{"compound": "Mg₂CdSe₂Te", "space_group": "Cmc2₁", "method": "hybrid DFT (HSE06)", "calculated smallest direct gap [eV]": 2.769}